Formula  Case  Functional  Wiberg index of the scissile Ga–N bond to the leaving group  IAO-derived charge of the gallium center [e]  IAO atomic charge on the departing N atom [e]
the second intermediate in the aqueous oxidation of the Ga-N bond of GaCl2(H2O)-NH2 (a cluster model of GaN) by Br2  3 further explicit waters, etchant at 1 mol/L, multistep oxidation; at this point: with the bond whole and no new group other than water on the metal after the oxidant has split  ωB97M-V/SMD//B3LYP-D4  0.37  1.02  -0.66